r2SCAN+rVV10//rev-vdW-DF2 predicts that the reaction AlH(CH3)2* → AlH(CH3)* + CH3* on Al-terminated RuAl(100) precovered with 2.5 acac per nm² (1.61 nm² cell, acac: acetylacetonate) (remark: the same calculation in rev-vdW-DF2 missed its lab check on clean surfaces' barriers; the layer rearranges into a higher form than its reference, and a lower one may exist; the clean surface's cell may differ in width) has a ΔETS relative to the clean surface (gas-phase reference for both) of 0.78 eV.
rev-vdW-DF2 gives the reaction CH3CH2OH* → CH3CH2O* + H* on Mo(110) precovered with 1.1 PhMe per nm² (1.75 nm² cell) (remark: this method missed its lab check on clean surfaces' barriers; the clean surface's cell may differ in width) a ΔETS relative to the clean surface (gas-phase reference for both) of 0.05 eV.
rev-vdW-DF2 predicts that the reaction Ru(C2H5)Cp(CO)2* → RuCp(CO)2* + C2H5* on Ru(0001) precovered with 5.0 C2H5 per nm² (in-plane cell area 1.59 nm²) (remark: this method missed its lab check on clean surfaces' barriers; the layer rearranges into a higher form than its reference, and a lower one may exist; the search may have missed a lower arrangement of the layer; it binds differently on the clean surface) has a ΔETS relative to the clean surface (gas-phase reference for both) of 2.04 eV.
r2SCAN+rVV10//rev-vdW-DF2 predicts that the reaction Co(Me-amd)2* → Co(CH3NC(CH2)NCH3)(Me-amd)* + H* on Si-terminated CoSi2(111) precovered with 8.1 H per nm² (1.49 nm² cell, Me-amd: N,N'-dimethylacetamidinate) (remark: the same calculation in rev-vdW-DF2 missed its lab check on clean surfaces' barriers; the layer has a lower arrangement that the search missed; the clean surface was searched harder than the layer; may be bound too weakly, as this method favours another spin) has a ΔETS relative to the clean surface (gas-phase reference for both) of 0.98 eV.